Pca2_1 HfO2 (111) slab in vacuum (2 cation layers), top and bottom surfaces each losing 4 O per 45 Å² cell and gaining 2 F per O lost, polar direction c / r²SCAN+rVV10 (remark: not checked against measurements; it may have no barrier to the lower form; only metastable) / mean cation–O bond length for 3-coordinate O on the positively polarized surface 2.13 Å / average Bader charge of O_3c on the P+ surface -1.29 e / mean cation–O bond length for 4-coordinate O on the positively polarized surface 2.21 Å / average Bader charge of O_4c on the P+ surface -1.32 e